With PET-MAD-S 1.6 (machine-learned potential), we obtain for SrMg2Sb2O8 in R-3 (+1.5% biaxial strain in the (0001) plane) an E_strain of 3.691 meV atom⁻¹ and a ⟨σ∥⟩ (tension positive) of 2.892 GPa. With rev-vdW-DF2, we obtain for hexagonal boron nitride (biaxially strained by -4.5% in the (0001) plane) an E_strain of 138.2 meV atom⁻¹ and a ⟨σ∥⟩ (tension positive) of -61.29 GPa. Calculations on Mn4TiTaB2 in Amm2, #38 (+2.4% axial strain in the [100] direction) with CHGNet 0.3.0 (machine-learned potential) (remark: doubtful: it relaxed to a cell whose proportions differ from the given one's by over 8%) yield an E_strain of 2.885 meV atom⁻¹ and a tension-positive uniaxial stress of 3.675 GPa. Calculations on Se (selenium) in C222_1, #20 (under uniaxial strain of -3% in the [010] direction, other dimensions fixed) with DFT (LDA) (remark: doubtful: it relaxed to a cell whose proportions differ from the given one's by over 8%) yield an E_strain of 4.722 meV atom⁻¹ and a tension-positive uniaxial stress of -1.812 GPa. Calculations on ordered Ga0.25Al0.75P in Pmm2, #25 (biaxially strained by -1.5% in the (100) plane) with GAM yield an E_strain of 5.811 meV atom⁻¹ and a ⟨σ∥⟩ (tension positive) of -2.935 GPa. Calculations on C3Si in Pmma, #51 (ε_biax = +4.5% in the (001) plane, all other strains zero) with DFT (r2SCAN) yield an E_strain of 63.11 meV atom⁻¹ and a ⟨σ∥⟩ (tension positive) of 25.62 GPa. With r2SCAN+D3(BJ), we obtain for Ga2Te5 (digallium pentatelluride) in Cmc2_1, #36 (+1.6% axial strain in the [100] direction) an E_strain of 1.481 meV atom⁻¹ and a tension-positive uniaxial stress of 0.928 GPa. Calculations on SnO2 in Fd-3m (+3% shear strain between [110] and [001]) with DFT (r2SCAN) yield an E_strain of 3.240 meV atom⁻¹ and a τ_shear of 2.324 GPa. With MACE-MPA-0 (machine-learned potential), we obtain for Al2ScLaO6 in Imm2, #44 (ε_biax = +1.6% in the (001) plane, all other strains zero) an E_strain of 6.980 meV atom⁻¹ and a ⟨σ∥⟩ (tension positive) of 6.389 GPa. With DFT (r2SCAN), we obtain for BiAu2Ba4P in Pmmm, #47 (applied [001]–[010] shear of +3.38%) an E_strain of 1.955 meV atom⁻¹ and a τ_shear of 0.562 GPa. With DFT-PBEsol, we obtain for Ga4In3BSb8 in P3m1, #156 (+1.2% axial strain in the [11-20] direction) an E_strain of 0.758 meV atom⁻¹ and a tension-positive uniaxial stress of 0.780 GPa. Calculations on D024 Pt3Ti (biaxially strained by +1.5% in the (10-10) plane) with MEAM (force field) yield an E_strain of 7.449 meV atom⁻¹ and a ⟨σ∥⟩ (tension positive) of 5.058 GPa. Calculations on CaLaSe2 in P4/mmm (-0.75% biaxial strain in the (001) plane) with PET-MAD-S 1.6 (machine-learned potential) yield an E_strain of 1.705 meV atom⁻¹ and a ⟨σ∥⟩ (tension positive) of -1.359 GPa. Calculations on Sb4MnSe8 in R-3m (+1.6% biaxial strain in the (0001) plane) with SevenNet-l3i5 (machine-learned potential) yield an E_strain of 2.652 meV atom⁻¹ and a ⟨σ∥⟩ (tension positive) of 0.968 GPa. With rev-vdW-DF2, we obtain for S (sulfur) in P3_221, #154 (under uniaxial strain of +1.5% in the [0001] direction, other dimensions fixed) (remark: doubtful: it relaxed to a cell whose proportions differ from the given one's by over 8%) an E_strain of 2.046 meV atom⁻¹ and a tension-positive uniaxial stress of 1.835 GPa. Calculations on a sheet of USbAsO6 (+3% biaxial strain in its plane) with hybrid DFT (HSE06) (remark: doubtful) yield an E_strain of 9.617 meV atom⁻¹. Calculations on CdPb3Se4 in P4/mmm, #123 (biaxially strained by +2% in the (100) plane) with DFT (LDA) yield an E_strain of 6.465 meV atom⁻¹ and a ⟨σ∥⟩ (tension positive) of 1.974 GPa. Calculations on Ni5CoFe2 in Pmmm, #47 (+2.4% axial strain in the [001] direction) with MEAM (force field) yield an E_strain of 3.764 meV atom⁻¹ and a tension-positive uniaxial stress of 4.514 GPa. With rev-vdW-DF2, we obtain for ZnCN2 (zinc cyanamide) in R-3m, #166 (-2% axial strain in the [1-100] direction) an E_strain of 1.627 meV atom⁻¹ and a tension-positive uniaxial stress of -2.358 GPa. With PET-OMAD-S (machine-learned potential), we obtain for AlRuTi in Amm2, #38 (-1.5% axial strain in the [001] direction) an E_strain of 2.160 meV atom⁻¹ and a tension-positive uniaxial stress of -3.074 GPa. Calculations on Cu2ZnGeTe4 in I-42m (+1% biaxial strain in the (110) plane, other dimensions held) with DFT-PBEsol yield an E_strain of 1.535 meV atom⁻¹ and a ⟨σ∥⟩ (tension positive) of 1.278 GPa. With DFT-PBEsol, we obtain for SnCo7 in Fm-3m, #225 (+0.8% axial strain in the [110] direction) an E_strain of 0.501 meV atom⁻¹ and a tension-positive uniaxial stress of 1.740 GPa. With r2SCAN+D3(BJ), we obtain for GeAsSe in Pnna, #52 (+4.5% axial strain in the [100] direction) an E_strain of 8.017 meV atom⁻¹ and a tension-positive uniaxial stress of 2.343 GPa. With PET-OMAD-S (machine-learned potential), we obtain for ordered Hg0.8Zn0.2Se0.2Te0.8 in I-4m2, #119 (biaxially strained by +2% in the (001) plane) an E_strain of 2.935 meV atom⁻¹ and a ⟨σ∥⟩ (tension positive) of 0.713 GPa.